Calculations on MgZnW2O8 (space group P2) with r²SCAN (remark: doubtful) yield a mh* (harmonic average over directions) of 2.381 m0.

Calculations on PtSnS (space group P213, cubic) with PBEsol yield a mh* (harmonic average over directions) of 0.330 m0.

Calculations on Mo4SSe7 (space group Pm, monoclinic) (-3% biaxial strain parallel to (001)) with r²SCAN+D3(BJ) yield a mh* (harmonic average over directions) of 1.155 m0, a strain energy of 28.91 meV/atom and a direction-averaged in-plane stress σip (positive for tension) of -7.839 GPa.

Calculations on Ge2ZrTiO6 (space group Amm2) with PBE (remark: doubtful) yield a mh* (harmonic average over directions) of 0.684 m0.

With PBE, we obtain for Pb3HfTi2O9 (space group Cmmm, orthorhombic) (remark: doubtful) a mh* (harmonic average over directions) of 0.475 m0.

With GLLB-SC, we obtain for CdMg2ZnS3Se (space group Cm, monoclinic) (-1.2% biaxial strain parallel to (001)) a mh* (harmonic average over directions) of 0.596 m0.

With PBE, we obtain for HZO (HfZrO4) (space group P21, monoclinic) (+0.8% biaxial strain parallel to (100)) (remark: doubtful) a mh* (harmonic average over directions) of 2.646 m0.

Calculations on alpha-PbO2-type magnesium hydride (-1% biaxial strain parallel to (001)) with PBE yield a mh* (harmonic average over directions) of 1.283 m0, a strain energy of 0.747 meV/atom and a direction-averaged in-plane stress σip (positive for tension) of -1.046 GPa.

Calculations on BaSrHf2O6 (space group P4/mmm) (at 12 GPa) with PBE (remark: doubtful) yield a mh* (harmonic average over directions) of 1.099 m0.

With PBE, we obtain for a sheet of SnSe2 (+3% biaxial strain in its plane) (remark: doubtful) a mh* (harmonic average over directions) of 0.451 m0.

Calculations on a two-dimensional (2D) nanosheet of platinum diselenide (PtSe2) (uniaxial ΔL/L0 = -2.4% along the in-plane direction orthogonal to a shortest lattice vector) with GFN1-xTB (tight binding) yield a mh* (harmonic average over directions) of 1.534 m0, a strain energy of 3.329 meV/atom and a 2D uniaxial stress σ (positive in tension) of -1.107 N/m.

Calculations on PZT 50/50 (Pb2ZrTiO6) (space group P4/mmm, tetragonal) (pressure: 9 GPa) with LDA yield a mh* (harmonic average over directions) of 0.369 m0.

With GLLB-SC, we obtain for TaNbO5 (space group P2/m, monoclinic) (remark: doubtful) a mh* (harmonic average over directions) of 6.121 m0.

With GLLB-SC, we obtain for spinel CdY2Se4 (space group Fd-3m) a mh* (harmonic average over directions) of 0.453 m0.

With optB88-vdW, we obtain for Te3MoO12 (space group R-3) (+1% biaxial strain in the (0001) plane) (remark: doubtful) a mh* (harmonic average over directions) of 2.091 m0.

Calculations on BaSrZr2O6 (space group Amm2, orthorhombic) with PBE (remark: doubtful) yield a mh* (harmonic average over directions) of 1.303 m0.

Calculations on Zn3InGaO6 (space group R3m, rhombohedral) (under uniaxial strain of +3% in the [0001] direction) with PBE yield a mh* (harmonic average over directions) of 0.864 m0, a strain energy of 5.525 meV/atom and a σ (uniaxial, tension positive) of 5.165 GPa.

Calculations on Lu2GaAlO6 (space group P-6m2, hexagonal) with LDA yield a mh* (harmonic average over directions) of 1.169 m0.

With r²SCAN, we obtain for ScBiAl2O6 (space group P4/mmm) (on the lattice of LuBiAl2O6) (remark: doubtful) a mh* (harmonic average over directions) of 1.532 m0.

With SCAN, we obtain for defect chalcopyrite zinc thiogallate a mh* (harmonic average over directions) of 0.468 m0.

Calculations on YSi2NbO8 (space group I-4, tetragonal) (-0.75% biaxial strain parallel to (100)) with PBE yield a mh* (harmonic average over directions) of 1.429 m0.

Calculations on Pt3CdO6 (space group Cmmm, orthorhombic) (constrained to the Pt3ZnO6 lattice) with AM05 (remark: doubtful: the gap is so narrow that the bands may be inverted) yield a mh* (harmonic average over directions) of 0.896 m0.

With PBEsol, we obtain for scandium tantalate (ScTaO4) (space group Cmc21, orthorhombic) (pressure: 5 GPa) (remark: doubtful) a mh* (harmonic average over directions) of 1.538 m0.

With PBEsol, we obtain for SnSi3C4 (space group Amm2) (-0.8% uniaxial strain along [100]) a mh* (harmonic average over directions) of 0.462 m0, a strain energy of 0.901 meV/atom and a σ (uniaxial, tension positive) of -3.038 GPa.

With r²SCAN, we obtain for YSc2Al3N6 (space group C2/m, monoclinic) (+2% biaxial strain parallel to (001)) a mh* (harmonic average over directions) of 0.477 m0.

Calculations on TiSnS4 (space group P-3m1, trigonal) with optB86b-vdW yield a mh* (harmonic average over directions) of 0.729 m0.

Calculations on sinoite (disilicon dinitride oxide) with PBE yield a mh* (harmonic average over directions) of 2.348 m0.

With PBEsol, we obtain for BaCaTi2O6 (space group Fm-3m, cubic) (-1.2% biaxial strain parallel to (001)) (remark: doubtful) a mh* (harmonic average over directions) of 1.102 m0.

With r²SCAN, we obtain for In3Ga2AlN6 (space group P3m1) a mh* (harmonic average over directions) of 0.369 m0, a G_Hill of 74.68 GPa, a Hill-averaged Young's modulus of 194.4 GPa, an elastic constant C11 of 265.5 GPa and an elastic constant C12 of 110.5 GPa.

Calculations on WMo3S8 (space group Imm2) with GFN1-xTB (tight binding) (remark: doubtful: it relaxed to a cell whose proportions differ from the given one's by over 8%) yield a mh* (harmonic average over directions) of 0.943 m0.

With PBEsol, we obtain for Mg2CdZn3Te6 (space group P3m1, trigonal) a mh* (harmonic average over directions) of 0.301 m0.

With LDA, we obtain for LiSbO2 (space group P3m1, trigonal) a mh* (harmonic average over directions) of 0.132 m0.